In$_{8}$Te$_{3}$Se$_{3}$S$_{2}$, two-dimensional crystal by PET-MAD-S 1.6 (machine-learned potential) → mixing energy relative to isostructural In$_{4}$Se$_{3}$S and In$_{4}$Te$_{3}$S sheets 0.221 meV per atom